{"compound": "H₆Na₂RbRh", "space_group": "P-3m1", "method": "DFT-r2SCAN", "nearest neighbours (Rh–H) [Å]": 1.66, "nearest neighbours (Na–H) [Å]": 2.26, "nearest neighbours (Rb–H) [Å]": 2.82}